DFT results

We ran r²SCAN+rVV10 on strontium-doped HfO2, monoclinic P21/c polymorph, 3.12% cation-site substitution, 1.56% of O sites vacant as compensation (coherent with the (111) plane of the polar phase at -2% biaxial strain, in its own most stable orientation, one SQS supercell (Hf31SrO63)) (remark: the monoclinic phase is strongly distorted) and found that its average effective coordination number of Sr is 5.9, its mean bond distance of Sr to its bonded neighbours is 2.401 Å, its average effective coordination number of Hf is 6.3, its mean bond distance of Hf to its bonded neighbours is 2.107 Å, its average effective coordination number of O is 3.2 and its mean bond distance of O to its bonded neighbours is 2.113 Å. When perovskite SrTiO3:Ba (3 Ba_Sr per 4 f.u.) (lowest arrangement found, (001) film at +2% biaxial strain, space group Pmm2) is calculated with r²SCAN+rVV10 (remark: not checked against measurements; for one orientation of the dopants), the effective CN of Sr atoms is 11.4, the largest deviation of Sr from its ideal lattice site is 0.18 Å, the average Ti–ligand bond length is 1.938 Å, the minimum Ti bond distance d_min is 1.851 Å, the effective CN of Ti atoms is 5 and the largest deviation of Ti from its ideal lattice site is 0.22 Å.